DFT results

At the r2SCAN level, Y2Pd3GaGe4 (space group P-4m2) shows a mean atomic volume of 18.3 A^3/atom.